Mg2HgZn2Te5 in R3m, No. 160, (11-20) slab, 4.5 Å thick film; PBE; nearest-neighbor distance averaged over all atoms 2.680 Å; vertical distance between the film's topmost and bottommost nuclei 3.028 Å; minimum distance between any two atoms 2.594 Å
3R-gallium monoselenide, isolated sheet, number of layers: 1; PET-OMat-S (machine-learned potential) (remark: doubtful: it includes the strain energy of another functional's geometry); formation energy per atom -0.6 eV/atom
ThPd in Pnma, Pt substituting for Pd, 1 in 16; PET-OMat-S (machine-learned potential); substitutional energy -0.9 eV
YScInN3 in I4mm, No. 107, (110) slab, 4.7 Å thick film; PBEsol; electron affinity χ 3.0 eV
FeB-type titanium monosilicide, (100) slab, 9.7 Å thick film; PBEsol; vacuum work function 3.0 eV
magnesium dicarbide in I4/mmm, No. 139, (001) slab, 11.2 Å thick film; SCAN (remark: doubtful: it includes the strain energy of another functional's geometry); surface energy per unit area 1.1 J m-2
NiMoP2 in P6_3/mmc, No. 194, Mo_P^0, 32-atom simulation cell, with respect to the elemental phases; PBE (remark: doubtful: it includes the strain energy of another functional's geometry); defect formation energy 4.1 eV
SnSb2Te4 in R-3m, No. 166, isolated sheet, number of layers: 1; optB88-vdW; electron affinity χ 4.5 eV